DFT results

Compound; Space group; Functional; Result
monoclinic N₂O₄(111) slab; P2₁/c; r²SCAN+rVV10; surface energy 0.14 J/m^2
cobalt palladium silicide (CoPd₅Si₂); Pmn2₁; r²SCAN; "ρ_calc 9.45 g/cc; E_compound − E_competing phases 98 meV atom⁻¹; cohesive energy 4.78 eV atom⁻¹; density of states at the Fermi energy 0.28 per eV per atom"
Cs-Sr-Pt-Bi compound Cs₃SrPtBi; Pmn2₁; r²SCAN; "shear modulus 8 GPa; Young's modulus E 20 GPa"
silver zinc carbide (AgZn₅C₃); Pmc2₁; r²SCAN; mean atomic volume 13.2 Å^3/atom